Computed values

compound	symmetry	functional	width of the hyperbolic frequency range [eV]	mean imaginary part of the interband dielectric function from 800 to 2500 nm
In3LaPt	I4mm	DFT (r2SCAN)	0.00	30